According to r2SCAN+rVV10, the reaction O-H* + Ru(tmm)(CO)3 → O-Ru(CO)3(tmm·H)* (Ru(tmm)(CO)3 = tricarbonyl(trimethylenemethane)ruthenium) at a full inhibitor layer of butylphosphonic acid (bound by BuPO3H2 + OH* → PC4H10O3* + H2O; 3.3 per nm²), less one molecule per cell, on amorphous HfO2 with 6.7 OH per nm² (1.19 nm² cell) (remark: not checked against measurements; from a constrained structure, not a true saddle; one patch of a glass that a learned potential made; the true top may be higher) has a transition-state energy (relative to the separated reactants) of 0.40 eV, an activation barrier (from the adsorbed state) of 1.18 eV and a shift of the transition-state energy by the inhibitor (inhibited less uninhibited surface, each at its best site) of 0.11 eV.